Simulation summary

- TaNbMoP$_{3}$ (Amm2), zirconium dopant on a niobium site, 1 of 5 replaced: DFT-HSE06 electronic DOS in a window of about ±0.4 eV centered on the Fermi energy 0.206 states/eV per atom
- Bi$_{3}$Te$_{2}$Se$_{2}$ (C2/m), bromine dopant on a selenium site, doped with 16.7% bromine: DFT (LDA) electronic DOS in a window of about ±0.4 eV centered on the Fermi energy 0.408 states/eV per atom
- Sc5As4Se (I4/m): BEEF-vdW electronic DOS in a window of about ±0.4 eV centered on the Fermi energy 0.280 states/eV per atom
- ordered Ba$_{0.75}$Sr$_{0.25}$Au$_{2}$AlSn (I4mm): DFT-r2SCAN (remark: doubtful) electronic DOS in a window of about ±0.4 eV centered on the Fermi energy 0.425 states/eV per atom
- Cu3Au-type TiIr$_{3}$: DFT-r2SCAN electronic DOS in a window of about ±0.4 eV centered on the Fermi energy 0.699 states/eV per atom
- PtSeTe (P$\bar{3}$m1), neutral tellurium self-interstitial, calculated in a cell of 24 atoms: r2SCAN+D3(BJ) electronic DOS in a window of about ±0.4 eV centered on the Fermi energy 0.323 states/eV per atom
- Ce$_{4}$Rh$_{12}$Si (Im$\bar{3}$m): rev-vdW-DF2 electronic DOS in a window of about ±0.4 eV centered on the Fermi energy 1.276 states/eV per atom
- Ca$_{2}$PtGe$_{3}$ (P6/mmm), silicon dopant on a germanium site, 1 of 12 replaced: DFT-HSE06 electronic DOS in a window of about ±0.4 eV centered on the Fermi energy 0.201 states/eV per atom
- Co$_{6}$ZrSi$_{4}$ (P$\bar{6}$m2), neutral vacant silicon site (6-fold site), calculated in a cell of 33 atoms: DFT (LDA) electronic DOS in a window of about ±0.4 eV centered on the Fermi energy 0.819 states/eV per atom, total spin moment per cell 0.034 Bohr magnetons, largest atomic spin magnetic moment 0.007 Bohr magnetons
- UReB$_{3}$ (P6$_{3}$/mmc), zirconium dopant on a uranium site, 1 of 6 replaced: LDA+SOC electronic DOS in a window of about ±0.4 eV centered on the Fermi energy 0.542 states/eV per atom
- SrLaCo$_{2}$O$_{5}$ (P4/mmm): DFT-r2SCAN electronic DOS in a window of about ±0.4 eV centered on the Fermi energy 0.501 states/eV per atom, degree of spin polarisation around E$_{F}$ -69.15 %, largest atomic spin magnetic moment 2.393 Bohr magnetons
- Co$_{5}$Pd$_{2}$Ni (R3m): DFT-PBEsol electronic DOS in a window of about ±0.4 eV centered on the Fermi energy 1.111 states/eV per atom, degree of spin polarisation around E$_{F}$ -62.27 %, largest atomic spin magnetic moment 1.796 Bohr magnetons
- HfRh$_{4}$Ga$_{3}$ (P4/mmm), neutral vacant gallium site (site 3 of 3), calculated in a cell of 32 atoms: DFT-HSE06 electronic DOS in a window of about ±0.4 eV centered on the Fermi energy 0.221 states/eV per atom
- TaNb$_{14}$Mo (P4/mmm), neutral nitrogen in an interstitial position, calculated in a cell of 32 atoms: r2SCAN+SOC electronic DOS in a window of about ±0.4 eV centered on the Fermi energy 1.082 states/eV per atom
- Mo$_{2}$Ir$_{3}$Rh$_{3}$ (P$\bar{6}$m2), iron dopant on an iridium site, 1 of 9 replaced: DFT-PBEsol electronic DOS in a window of about ±0.4 eV centered on the Fermi energy 0.719 states/eV per atom, degree of spin polarisation around E$_{F}$ 2.15 %, total spin moment per cell 0.750 Bohr magnetons, largest atomic spin magnetic moment 1.066 Bohr magnetons
- B$_{4}$NP$_{2}$As (Cm), zinc dopant on a boron site (next to 3 As and 1 P), 1 of 16 replaced: MN15-L electronic DOS in a window of about ±0.4 eV centered on the Fermi energy 0.041 states/eV per atom